Computed values

Calculations on BeAl2O4 (Fd-3m) with AFQMC on cohesion (against r2SCAN) yield a correction by AFQMC to the cohesive energy of -0.01 eV per atom.

With AFQMC on cohesion (against r2SCAN), we obtain for CsRbO (P21/m) a correction by AFQMC to the cohesive energy of 0.02 eV per atom.